Computed values

When Ag1 Ba1 Te2 (space group P4/nmm, No. 129) is calculated with r²SCAN, the magnetic moment is 0.00 μB/atom.
We ran r²SCAN on Cl2 Gd1 I1 (space group P2_1/m, No. 11) (remark: the magnetic order is undecided) and found that its magnetic moment is 1.75 μB/atom.
We ran r²SCAN on C16 Zr2Ni (space group I4/mcm, No. 140) and found that its magnetic moment is 0.00 μB/atom.
We ran r2SCAN+rVV10 on Ba3 O11 Te4 (space group P-1, No. 2) and found that its magnetic moment is 0.00 μB/atom.
When Ni3 Ta2 (space group P4/nmm, No. 129) is calculated with r²SCAN, the magnetic moment is 0.00 μB/atom.
When ordered Cd0.8Zn0.2S (space group I-4m2, No. 119) is calculated with r2SCAN+rVV10, the magnetic moment is 0.00 μB/atom.
When O8 Sr3 V2 (space group R-3m, No. 166) is calculated with r²SCAN, the magnetic moment is 0.00 μB/atom.
When m-LaVO4 is calculated with r²SCAN, the magnetic moment is 0.00 μB/atom.
We ran r2SCAN+rVV10 on Bi2 Sb1 Se3 (space group P-3m1, No. 164) and found that its magnetic moment is 0.00 μB/atom.
When CdIn4Sb4Se (space group Cm) is calculated with HSE06+D3, the magnetic moment is 0.00 μB/atom.
We ran r²SCAN on Hf2 Se1 (space group P6_3/mmc, No. 194) and found that its magnetic moment is 0.00 μB/atom.
We ran HSE on As4 Ge1 Sn1 Zn2 (space group I-4, No. 82) and found that its magnetic moment is 0.00 μB/atom.